{"compound": "tetragonal ruthenium nickel aluminum germanide Ru2Ni4AlGe5", "space_group": "I4/mmm", "method": "SOGGA", "remark": "doubtful: the cell and its end members may not have kept one structure", "E_mix (ref. RuNi2Al3 and RuNi2Ge3, both P4/mmm) [meV atom⁻¹]": -9.426}
{"compound": "tetragonal ruthenium nickel aluminum germanide RuNi2Al2Ge", "space_group": "I4/mmm", "method": "SevenNet-0 (machine-learned potential)", "remark": "doubtful: the cell and its end members may not have kept one structure", "E_mix (ref. RuNi2Al3 and RuNi2Ge3, both P4/mmm) [meV atom⁻¹]": -6.275}